First-principles data

We ran PBE0-D3(BJ)/SMD//B3LYP-D4 with no outer waters on the aqueous conversion of [Co(C6H5O7)(OH)(H2O)2]²⁻ (distorted octahedral, quartet, ligand bound by 1 alcohol OH and 2 carboxyl O, protonated at coordinated alcohol O) to [Co(C6H5O7)(OH)(H2O)]²⁻ (trigonal bipyramidal, quartet, ligand bound by 1 alcohol OH and 2 carboxyl O, protonated at coordinated alcohol O) (balanced by liquid water; ligand, in any protonation state: citrate) (remark: not checked against measurements) and found that its standard Gibbs energy difference (products − reactants) at 25 °C is -11.1 kJ mol⁻¹.

We ran HSE06 on r2SCAN+rVV10 geometries on wurtzite Al0.67Sc0.33N with B on 8.33% of the cation sites ((0001) film at -2% biaxial strain, one quasi-random Al28Sc16B4N48 cell, lowest unconstrained path found for polarization reversal in 48 formula units) and found that its computed band-gap energy (at the transition state) is 3.81 eV.

We ran ωB97X-D3(BJ) on gaseous YCl2(NHMe) (name: dichloro(methylamido)yttrium) and found that its vibrational zero-point energy is 1.511 eV.

We ran r2SCAN+rVV10 on t-phase HfO₂ (space group P42/nmc) with 3.12 cation% Sc and 3.12 cation% Ta (stress-free, one quasi-random Hf30ScTaO64 cell) and found that its effective coordination of O atoms is 3.3 and its mean O bond length is 2.130 Å.

When substitutional W on an Ga site with added H near the amorphous HfO₂/amorphous InGa₃Zn₂O₈ interface (5.8 Å into the amorphous InGa3Zn2O8 from interface 1) is calculated with DFT-HSE06 (remark: one site in one model; this method missed its lab check), the isotropic HFCC (183W) of the atom with the largest spin population, charge state +3 is -154.7 MHz.

We ran HSE06+rVV10 on r2SCAN+rVV10 geometries on one molybdenum atom on free-standing monolayer 1H-MoTe₂ with oxygen in place of one tellurium of the upper face (remark: the same calculation in r2SCAN+rVV10 missed its lab check) and found that its maximum binding energy over all sites, relative to the free atom (positive = bound) is 4.50 eV, its transition-state energy relative to the isolated atom, for passage through the sheet is -0.44 eV, its relative energy of the deepest site (zero: adatom on pristine sheet) is -3.33 eV and its transition-state energy for passing through the sheet, relative to an adatom on the pristine sheet is 0.73 eV.

We ran ωB97X-D3(BJ) on gaseous MeN=CH2 (name: N-methylmethanimine) and found that its vibrational zero-point energy is 1.871 eV, its minimum harmonic frequency ω_min is 208 cm^-1 and its highest harmonic vibrational frequency is 3164 cm^-1.

When the reaction O-H* + HfCp(NMe2)3 → O-Hf(C5H5)(NMe2)2* + HNMe2 (HfCp(NMe2)3 = (cyclopentadienyl)tris(dimethylamido)hafnium) at a full inhibitor layer of hexanethiol (bound by HexSH + OH* → C6H13S* + H2O; 4.2 per nm²) on a-HfO₂ slab with 6.7 surface OH per nm² (1.19 nm² cell, gas at 10 Pa) is calculated with transition-state theory on HSE06-D3(BJ)//r2SCAN+rVV10 (remark: not checked against measurements; from a constrained structure, not a true saddle; one patch of a glass that a learned potential made; the final products' energy is unknown; with estimated vibrations), the common logarithm of the net per-site reaction rate in s⁻¹ at 150 °C, competition from other reactions ignored is -59.0, the common logarithm of the net per-site reaction rate in s⁻¹ at 250 °C, competition from other reactions ignored is -49.1 and the common logarithm of the net per-site reaction rate in s⁻¹ at 350 °C, competition from other reactions ignored is -42.4.

When the gas-phase reaction Co(CO)2(NO)(NCMe) → Co(CO)2(NO) + MeCN (NCMe: acetonitrile) is calculated with r2SCAN-D4//PBE0-D3(BJ) (remark: this method missed its lab check; the program warned about an electronic state), the bond strength as the dissociation enthalpy at T = 298 K is 117.0 kJ mol⁻¹.

When a Zn atom (bonded to 4 O; 3.90 Å from the defect) at an O vacancy holding one H (charge -1; as H on metal; the missing O was bonded to 4 Zn; nearest metals Zn at 1.7 Å, Zn at 2.1 Å, Zn at 2.2 Å, Zn at 2.7 Å and Ga at 3.1 Å) in non-crystalline Ga-Zn oxide of metal composition Ga:Zn = 1:5 is calculated with HSE06 on r2SCAN geometries (remark: such values missed their lab check; a learned potential made the glass; it may ionize in a larger cell; metals trap two of the electrons, and in HSE06 such forms are almost never as stable as charge +1), the C_Q (e²qQ/h) of ⁶⁷Zn is -15.5 MHz.

We ran harmonic transition-state theory on rev-vdW-DF2 on the reaction CH2* + O* → CH* + OH* on Ru(10-11) (remark: this method missed its lab check on barriers) and found that its log10 of the site-normalized forward rate constant in s⁻¹ at unit coverages, 200 °C is 3.1, its log10 of the site-normalized forward rate constant in s⁻¹ at unit coverages, 300 °C is 4.9, its log10 of the site-normalized forward rate constant in s⁻¹ at unit coverages, 400 °C is 6.1 and its log10 of the site-normalized backward rate constant in s⁻¹ at unit coverages, 300 °C is 2.1.

We ran DFT-PBEsol on the band of the symmetric C-H stretch of CH3 bonded to C (3 modes per cell) at the reacting site after the step AsH2C(CH3)3(g) → AsHC(CH3)3* + H* (at two bonded surface atoms (bare Al and bare As)) on clean AlAs(110) (1.4 nm² cell) (remark: the product may have lower forms) and found that its bond length averaged over the stretching bonds is 1.107 Å.

We ran DFT (LDA) on tetragonal (P42/nmc) HfO2 with Lu on 18.8% of the cation sites and compensating vacancies on 4.69% of the O sites (stress-free, one quasi-random Hf26Lu6O61 cell) (remark: not checked against measurements; the tetragonal cell is distorted, and is tetragonal only on average; nearer to cubic than to tetragonal) and found that its smallest pseudocubic lattice constant is 5.047 Å, its middle pseudocubic lattice parameter is 5.051 Å and its pseudocubic long-axis length is 5.051 Å.

We ran r2SCAN+rVV10//rev-vdW-DF2 on an overlayer of atomic hydrogen on the Sc/Si-terminated (010) surface of ScSi (lattice parameters c < a < b) (1.16 nm² cell) (remark: not checked against measurements) and found that its average formation energy per adsorbate at a coverage of 13.8 nm⁻², relative to gas-phase H₂ is -0.13 eV, its average formation energy per adsorbate at a coverage of 16.3 nm⁻², relative to gas-phase H₂ is -0.05 eV and its average formation energy per adsorbate at a coverage of 20.6 nm⁻², relative to gas-phase H₂ is 0.05 eV.

We ran DFT-r2SCAN on Si-site As in α-quartz SiO₂ in P3₂21, no. 154 (net spin 1 μB at charge 0 and 0 μB at charge -1) (remark: one charge is never the lowest (negative U); such energies were too low in their lab check) and found that its E_em^vert (e⁻ capture, initial q = 0) is 1.39 eV, its vertical optical ionization energy, electron to the conduction band, initial charge state -1 is 4.61 eV, its E_em^vert (h⁺ capture, initial q = -1) is 2.00 eV and its vertical hole photoionization energy of the defect in charge state 0 is 5.21 eV.

When a proton bound to O at the 180° domain wall on (100) in tetragonal PbTiO3 (with a and b clamped to SrTiO3, charge +1, defect at (0.5, 0.5, 0) of the non-polar parent's cell, one defect per 65 Å² of wall) is calculated with r2SCAN+rVV10, the min. H bond length (most stable DW site) is 0.97 Å, the net atomic charge of H from Bader analysis, most stable site at the DW is 0.54 e, the shortest bond length of H in the energetically favoured domain is 0.97 Å and the AIM charge of H (Bader partitioning) in the domain of lowest energy is 0.54 e.